- C9H13N3OSSn (space group P2_1): r2SCAN+rVV10 ⟨q_Bader⟩(N) -1.02 e, ⟨q_Bader⟩(H) 0.04 e, ⟨q_Bader⟩(Sn) 1.80 e, ⟨q_Bader⟩(C) 0.13 e, ⟨q_Bader⟩(O) -0.72 e, ⟨q_Bader⟩(S) 0.30 e
- Er3HoLi4S8 (space group R-3m): r²SCAN ⟨q_Bader⟩(Li) 0.91 e, ⟨q_Bader⟩(Ho) 1.95 e, ⟨q_Bader⟩(Er) 1.96 e, ⟨q_Bader⟩(S) -1.43 e
- AlZnNi2 (space group P4/mmm): r²SCAN ⟨q_Bader⟩(Ni) -1.07 e, ⟨q_Bader⟩(Zn) 0.20 e, ⟨q_Bader⟩(Al) 1.93 e
- SnGa3Ag3 (space group P6_3/mmc): r²SCAN ⟨q_Bader⟩(Ag) -0.21 e, ⟨q_Bader⟩(Ga) 0.08 e, ⟨q_Bader⟩(Sn) 0.38 e
- La3ZnGe2 (space group Pnma): r²SCAN ⟨q_Bader⟩(La) 1.25 e, ⟨q_Bader⟩(Zn) -0.54 e, ⟨q_Bader⟩(Ge) -1.61 e
- Ir4InB4 (space group P42/n): r²SCAN ⟨q_Bader⟩(Ir) -0.47 e, ⟨q_Bader⟩(In) 1.05 e, ⟨q_Bader⟩(B) 0.20 e
- CsAuN12 (space group C2/c): r²SCAN ⟨q_Bader⟩(Cs) 0.92 e, ⟨q_Bader⟩(Au) 1.00 e, ⟨q_Bader⟩(N) -0.16 e
- Ag2Ba4N (space group I4/mmm): r²SCAN ⟨q_Bader⟩(Ba) 1.16 e, ⟨q_Bader⟩(Ag) -1.39 e, ⟨q_Bader⟩(N) -1.87 e
- Yb2Fe12P7 (space group P-6): r²SCAN ⟨q_Bader⟩(Yb) 1.42 e, ⟨q_Bader⟩(Fe) 0.43 e, ⟨q_Bader⟩(P) -1.15 e
- GaPd2La6 (space group Immm): r²SCAN ⟨q_Bader⟩(La) 0.85 e, ⟨q_Bader⟩(Pd) -1.68 e, ⟨q_Bader⟩(Ga) -1.74 e
- GaMn8Hf3 (space group P3m1): r²SCAN ⟨q_Bader⟩(Hf) 1.21 e, ⟨q_Bader⟩(Mn) -0.41 e, ⟨q_Bader⟩(Ga) -0.35 e
- Ag2Y5Si2 (space group Cmce): r²SCAN ⟨q_Bader⟩(Y) 1.54 e, ⟨q_Bader⟩(Ag) -1.83 e, ⟨q_Bader⟩(Si) -2.02 e